Simulation summary

Zn3InAlO6 [R3m] by a fit to the RPA's screening (on r2SCAN's bands) → range-separation parameter μ 1.42 Å⁻¹
Ga2SbSe4 [P4/nnc] by a fit to the RPA's screening (on r2SCAN's bands) → range-separation parameter μ 1.18 Å⁻¹
Sr2GeSe4 [Ama2] by a fit to the RPA's screening (on r2SCAN's bands) → range-separation parameter μ 1.20 Å⁻¹
AlGeO3 [P-31m] by a fit to the RPA's screening (on r2SCAN's bands) → range-separation parameter μ 1.38 Å⁻¹
CuBeGaSe₃ [Cm] by a fit to the RPA's screening (on r2SCAN's bands) → range-separation parameter μ 1.24 Å⁻¹
CaYAlSiO6 [Pc] by a fit to the RPA's screening (on r2SCAN's bands) → range-separation parameter μ 1.52 Å⁻¹
half-Heusler LiMgBi by a fit to the RPA's screening (on r2SCAN's bands) → range-separation parameter μ 1.05 Å⁻¹
BeSnP₂ [I4̄2d] by a fit to the RPA's screening (on r2SCAN's bands) → range-separation parameter μ 1.25 Å⁻¹
Ga₅As₃S₃ [Pmm2] by a fit to the RPA's screening (on r2SCAN's bands) → range-separation parameter μ 1.21 Å⁻¹
Al₂SnO₅ [P1̄] by a fit to the RPA's screening (on r2SCAN's bands) → range-separation parameter μ 1.42 Å⁻¹
γ-tantalum oxynitride by a fit to the RPA's screening (on r2SCAN's bands) → range-separation parameter μ 1.33 Å⁻¹
strontium orthogermanate [P2₁/c] by a fit to the RPA's screening (on r2SCAN's bands) → range-separation parameter μ 1.40 Å⁻¹